Simulation summary

Task: estimate the LAK on r2SCAN geometries result for a Ga atom (bonded to 4 O; 3.71 Å from the defect) at interstitial H (charge +1; as a hydroxyl; nearest metals Zn at 2.3 Å, Zn at 2.4 Å, In at 2.5 Å, Ga at 2.7 Å and Ga at 3.4 Å) in amorphous InGaZnO$_{4}$ with a low mass density of 5.53 g cm⁻³ (remark: such values missed their lab check; a learned potential made the glass).
Answer: quadrupole interaction constant C_Q of the ⁷¹Ga nucleus 12.8 MHz

Q: What does r2SCAN+rVV10 give for an O atom (in CO; bonded to C) of the adsorbed product of the step Mo(CO)6 → Mo(CO)5* + CO* on clean Cu(111) (θ = 1.14 nm⁻²) (remark: the product may have lower forms)?
A: The O-C bond distance is 1.17 Å and the height z (z = 0 at the top heavy atom of the adsorbate-free surface) is 2.6 Å.